| Compound | Space group | Method | Result |
|---|---|---|---|
| LaPdGa3 | I4mm | r²SCAN | resistivity–mean free path product along the worst axis 18.3 ×10⁻¹⁶ Ω m² |
| TaSn₂ | I4/mcm, no. 140 | r²SCAN | resistivity–mean free path product along the worst axis 12.9 ×10⁻¹⁶ Ω m² |
| V5Ni7 | C2/m | r²SCAN | resistivity–mean free path product along the worst axis 25.8 ×10⁻¹⁶ Ω m² |
| Y₄MgCu₃ | Pmmm, no. 47 | r²SCAN | resistivity–mean free path product along the worst axis 23.2 ×10⁻¹⁶ Ω m² |
| TaNb₁₄Pd | Cmmm, no. 65 | r²SCAN | resistivity–mean free path product along the worst axis 9.85 ×10⁻¹⁶ Ω m² |
| Hf2ZrAl2 | P4/mbm | r²SCAN | resistivity–mean free path product along the worst axis 19.5 ×10⁻¹⁶ Ω m² |
| YSn | Pnma, no. 62 | r²SCAN | resistivity–mean free path product along the worst axis 66.0 ×10⁻¹⁶ Ω m² |
| PrAuAl | Pnma, no. 62 | r²SCAN | resistivity–mean free path product along the worst axis 24.7 ×10⁻¹⁶ Ω m² |
| Sc₄Ru₂RhIn | R-3m, no. 166 | r²SCAN | resistivity–mean free path product along the worst axis 13.8 ×10⁻¹⁶ Ω m² |
| Ca₃LaZn₄ | P4/mmm, no. 123 | r²SCAN | resistivity–mean free path product along the worst axis 22.4 ×10⁻¹⁶ Ω m² |
| BaZnSi₂ | Pnma, no. 62 | r²SCAN | resistivity–mean free path product along the worst axis 127 ×10⁻¹⁶ Ω m² |
| Sr₄Ag₂N | I4/mmm, no. 139 | r²SCAN | resistivity–mean free path product along the worst axis 35.0 ×10⁻¹⁶ Ω m² |
| Ca₂Cu₄Ga₃Sn | P-4m2, no. 115 | r²SCAN | resistivity–mean free path product along the worst axis 56.2 ×10⁻¹⁶ Ω m² |
| Sr3Tl2Pb | Cmmm | r²SCAN | resistivity–mean free path product along the worst axis 21.1 ×10⁻¹⁶ Ω m² |
| TaZn | Cmme, no. 67 | r²SCAN | resistivity–mean free path product along the worst axis 28.1 ×10⁻¹⁶ Ω m² |
| Ba₂Al₂Sn₅ | P4/mmm, no. 123 | r²SCAN | resistivity–mean free path product along the worst axis 25.3 ×10⁻¹⁶ Ω m² |
| ScCoAs2 | P4/nmm | r²SCAN | resistivity–mean free path product along the worst axis 23.8 ×10⁻¹⁶ Ω m²; spin polarisation of the current 5 % |
| Ca₂Rh₂InSn₃ | Cm, no. 8 | r²SCAN | resistivity–mean free path product along the worst axis 21.6 ×10⁻¹⁶ Ω m² |
| Ca₅Cu₂Sn | I4/mcm, no. 140 | r²SCAN | resistivity–mean free path product along the worst axis 52.7 ×10⁻¹⁶ Ω m² |
| Ti₄Nb₄Zn | I4/mmm, no. 139 | r²SCAN | resistivity–mean free path product along the worst axis 16.2 ×10⁻¹⁶ Ω m² |
| Ti₂CS | P6₃/mmc, no. 194 | r²SCAN | resistivity–mean free path product along the worst axis 36.4 ×10⁻¹⁶ Ω m² |
| Ba3Pt7Cu2 | R-3m | r²SCAN | resistivity–mean free path product along the worst axis 51.8 ×10⁻¹⁶ Ω m² |
| AgInGa₆ | Pmm2, no. 25 | r²SCAN | resistivity–mean free path product along the worst axis 13.9 ×10⁻¹⁶ Ω m² |
| BaCaCu₂Zn₂ | P-3m1, no. 164 | r²SCAN | resistivity–mean free path product along the worst axis 39.0 ×10⁻¹⁶ Ω m² |
| ScHf₂Zn₂ | Cmcm, no. 63 | r²SCAN | resistivity–mean free path product along the worst axis 75.5 ×10⁻¹⁶ Ω m² |
| Sc₅TiCu₄ | P4/mmm, no. 123 | r²SCAN | resistivity–mean free path product along the worst axis 28.7 ×10⁻¹⁶ Ω m² |
| Y2TiIr4P3 | P-4m2 | r²SCAN | resistivity–mean free path product along the worst axis 27.0 ×10⁻¹⁶ Ω m² |
| Ta₂MnCoIr₂Zn₂ | P-4m2, no. 115 | r²SCAN | resistivity–mean free path product along the worst axis 26.0 ×10⁻¹⁶ Ω m²; spin polarisation of the current 21 % |
| LaScSi | I4/mmm | r²SCAN | resistivity–mean free path product along the worst axis 64.5 ×10⁻¹⁶ Ω m²; spin polarisation of the current 50 % |
| SrMgPdGa | R3m, no. 160 | r²SCAN | resistivity–mean free path product along the worst axis 42.2 ×10⁻¹⁶ Ω m²; spin polarisation of the current -15 % |
| ZrMn5Ga7 | Imm2 | r²SCAN | resistivity–mean free path product along the worst axis 42.8 ×10⁻¹⁶ Ω m² |
| Sr₂Ni₃PdSb₄ | P-4m2, no. 115 | r²SCAN | resistivity–mean free path product along the worst axis 26.6 ×10⁻¹⁶ Ω m² |